Within r²SCAN+D3(BJ), neutral S on the Te site in Zr<sub>2</sub>Hf<sub>3</sub>S<sub>8</sub>Te<sub>2</sub> [P-3m1] (45-atom host supercell, chemical potentials taken from the elemental phases) is found to have a formation energy of -1.31 eV.